## conversion of molecularly adsorbed H<sub>2</sub> to 2 surface-bound H atoms on Si-terminated WSi<sub>2</sub>(112) (tetragonal phase, preadsorbed H areal density 9.6 nm⁻²), 1.24 nm² cell
harmonic transition-state theory on rev-vdW-DF2 results
remark: this method missed its lab check on clean surfaces' barriers; the layer rearranges into a higher form than its reference, and a lower one may exist
log10 of the reverse rate coefficient in s⁻¹ per surface site at 300 °C, for unit coverages of the reacting species: 2.0

## bond-breaking step Si<sub>2</sub>H<sub>6</sub>* → SiH<sub>3</sub>SiH<sub>2</sub>* + H* on chlorine-precovered rhodium (211), 5.6 Cl nm⁻², 1.07 nm² cell
harmonic transition-state theory on RPBE//rev-vdW-DF2 results
remark: a bond is so stretched that an adsorbate may be little more than its pieces; an adsorbed state may be short-lived; the saddle has no imaginary mode on a rigid slab; the saddle is mainly another motion than the bond's breaking
log10 of the reverse rate coefficient in s⁻¹ per surface site at 300 °C, for unit coverages of the reacting species: 1.6

## H loss from adsorbed Mo(NH<sub>3</sub>)I<sub>3</sub> to give Mo(NH<sub>2</sub>)I<sub>3</sub>* and H* on β-Mo<sub>2</sub>N(001) with Mo/N termination
harmonic transition-state theory on rev-vdW-DF2 results
remark: this method missed its lab check on barriers; the program warned about an electronic state; close to its periodic image, so may depend on the cell's size; only an estimate, as no saddle converged
log10 of the reverse rate coefficient in s⁻¹ per surface site at 300 °C, for unit coverages of the reacting species: -3.9

## reaction Pt(MeCp)* → Pt(cyclo[C(CH2)CHCHCHCH])* + H* on Pt(111)
harmonic transition-state theory on r2SCAN+rVV10//rev-vdW-DF2 results
remark: the same calculation in rev-vdW-DF2 missed its lab check on barriers; an adsorbate's ring lies on the surface, and has nearly left its metal; the barrier may be too low, as DFT didn't follow the whole path
log10 of the reverse rate coefficient in s⁻¹ per surface site at 300 °C, for unit coverages of the reacting species: 3.2

## reaction Si<sub>3</sub>H<sub>8</sub>* → SiH<sub>3</sub>SiH<sub>2</sub>* + SiH<sub>3</sub>* on the Ni/Si termination of NiSi(111) precovered by iPr-amd at 1.3 per nm², 1.54 nm² cell, iPr-amd: N,N'-diisopropylacetamidinate
harmonic transition-state theory on r2SCAN+rVV10//rev-vdW-DF2 results
remark: the same calculation in rev-vdW-DF2 missed its lab check on clean surfaces' barriers; the layer rearranges into a higher form than its reference, and a lower one may exist
log10 of the reverse rate coefficient in s⁻¹ per surface site at 300 °C, for unit coverages of the reacting species: -4.7
log₁₀ of the reaction probability per gas-surface collision at 300 °C, without blocking by the layer: -2.4

## reaction Hf(CH3O)(MeCp)2N* + H* → Hf(MeCp)2N* + CH3OH* on Hf/N-terminated HfN(100)
harmonic transition-state theory on RPBE//rev-vdW-DF2 results
remark: an adsorbate's ring lies on the surface, and has nearly left its metal; a much lower path may exist
log10 of the reverse rate coefficient in s⁻¹ per surface site at 300 °C, for unit coverages of the reacting species: 0.9

## the reaction CHCHCHCC* + O* → CCHCHCC* + OH* on Ir(100)
harmonic transition-state theory on optB88-vdW//rev-vdW-DF2 results
remark: the same calculation in rev-vdW-DF2 missed its lab check on barriers
log10 of the reverse rate coefficient in s⁻¹ per surface site at 300 °C, for unit coverages of the reacting species: 10.5

## CH<sub>3</sub>C* decomposition to CH<sub>3</sub>* + C* on Si-terminated HfSi (210) (axes ordered b < c < a)
harmonic transition-state theory on RPBE//rev-vdW-DF2 results
remark: the surface itself rearranges
log10 of the reverse rate coefficient in s⁻¹ per surface site at 300 °C, for unit coverages of the reacting species: 6.4

## SiH<sub>4</sub>* dissociation to SiH<sub>3</sub>* + H* on the (112) face of Si-terminated tetragonal MoSi<sub>2</sub> carrying 1.8 C<sub>6</sub>H<sub>6</sub> per nm², 1.65 nm² cell
harmonic transition-state theory on optB88-vdW//rev-vdW-DF2 results
remark: the same calculation in rev-vdW-DF2 missed its lab check on clean surfaces' barriers; an adsorbed state may be short-lived
log10 of the reverse rate coefficient in s⁻¹ per surface site at 300 °C, for unit coverages of the reacting species: 3.1

## H<sub>2</sub>* → 2 H* on Me-amd-precovered Ru(0001) (3.1 Me-amd nm⁻²), 1.59 nm² cell, Me-amd: N,N'-dimethylacetamidinate
harmonic transition-state theory on RPBE//rev-vdW-DF2 results
remark: no saddle was found on the path
log10 of the reverse rate coefficient in s⁻¹ per surface site at 300 °C, for unit coverages of the reacting species: 6.3
log₁₀ of the reaction probability per gas-surface collision at 300 °C, without blocking by the layer: -2.3

## SiH<sub>2</sub>I<sub>2</sub>* dissociation to SiH<sub>2</sub>I* and I* on the Co/Si-terminated CoSi(100) surface at a preadsorbed CO coverage of 3.4 nm⁻², 1.17 nm² cell
harmonic transition-state theory on optB88-vdW//rev-vdW-DF2 results
remark: the same calculation in rev-vdW-DF2 missed its lab check on clean surfaces' barriers
log10 of the reverse rate coefficient in s⁻¹ per surface site at 300 °C, for unit coverages of the reacting species: 3.4
log₁₀ of the reaction probability per gas-surface collision at 300 °C, without blocking by the layer: 0.0

## elementary step SiH<sub>2</sub>Cl<sub>2</sub>* → SiHCl<sub>2</sub>* + H* on the Si termination of Mo<sub>3</sub>Si(110) at 8.9 nm⁻² Cl precoverage, 1.35 nm² cell
harmonic transition-state theory on r2SCAN+rVV10//rev-vdW-DF2 results
remark: the same calculation in rev-vdW-DF2 missed its lab check on clean surfaces' barriers; the layer rearranges into a higher form than its reference, and a lower one may exist; the barrier may be too low, as DFT didn't follow the whole path
log10 of the reverse rate coefficient in s⁻¹ per surface site at 300 °C, for unit coverages of the reacting species: 1.9

## reaction TaH(NH3)Cp2* → Ta(NH3)Cp2* + H* on N-terminated ε-TaN(10-11)
harmonic transition-state theory on r2SCAN+rVV10//rev-vdW-DF2 results
remark: the same calculation in rev-vdW-DF2 missed its lab check on barriers; the barrier may be far too high, as the path may not begin at the reactant's lowest pose
log10 of the reverse rate coefficient in s⁻¹ per surface site at 300 °C, for unit coverages of the reacting species: -0.5

## reaction Ni(dmap)2* → Ni(CH3N(CH3)CH2C(CH3)O)(dmap)* + H* on Al-terminated NiAl(100), dmap: 1-dimethylamino-2-propoxide
harmonic transition-state theory on rev-vdW-DF2 results
remark: this method missed its lab check on barriers; close to its periodic image, so may depend on the cell's size; the barrier may be too low, as DFT didn't follow the whole path
log10 of the reverse rate coefficient in s⁻¹ per surface site at 300 °C, for unit coverages of the reacting species: 3.8

## the reaction MoH2Cp2* + O* → MoH2(Cp)* + cyclo[CH(O)CHCHCHCH]* on Mo(321)
harmonic transition-state theory on optB88-vdW//rev-vdW-DF2 results
remark: the same calculation in rev-vdW-DF2 missed its lab check on barriers; the path's real top is probably higher; only an estimate, as no saddle converged
log10 of the reverse rate coefficient in s⁻¹ per surface site at 300 °C, for unit coverages of the reacting species: -3.2

## SiH<sub>3</sub>Cl* → SiH<sub>3</sub>* + Cl* on CsCl-type RuSi(110), Ru/Si termination, 6.2 CO per nm² precoverage, 0.97 nm² cell
harmonic transition-state theory on r2SCAN+rVV10//rev-vdW-DF2 results
remark: the same calculation in rev-vdW-DF2 missed its lab check on clean surfaces' barriers; the surface itself rearranges
log10 of the reverse rate coefficient in s⁻¹ per surface site at 300 °C, for unit coverages of the reacting species: 4.7